Simulation summary

Calculations on a free-standing (111) film of 5 cation layers cut from polar orthorhombic (Pca21) ZrO2 (polar axis c, with 1 × (3 O replaced by 2 N) on each face per 46 Å² cell) with LDA on r²SCAN+rVV10 geometries (remark: not checked against measurements) yield an E_rel of the parent crystal (reference: bulk monoclinic P21/c) of 40.1 meV per cation.

Calculations on a free-standing (001) film of 2 cation layers cut from antipolar orthorhombic (Pbca) Hf0.5Zr0.5O2 (indexed on a 10.0 × 5.2 × 5.1 Å cell, Hf and Zr in alternate planes, bare) with one-shot HSE06 on r²SCAN+rVV10 orbitals and geometries (remark: not checked against measurements) yield an E_rel of the parent crystal (reference: bulk monoclinic P21/c) of 55.1 meV per cation.

Calculations on a free-standing (101)-oriented film of polar orthorhombic HfO₂ (Pmn21, 8 cation layers thick) (indexed to lattice parameters 3.4, 5.1 and 3.8 Å, clean slab, sides designated by its bulk-truncated polarization) with LDA on r²SCAN+rVV10 geometries (remark: not checked against measurements) yield an E_rel of the parent crystal (reference: bulk monoclinic P21/c) of 101.0 meV per cation.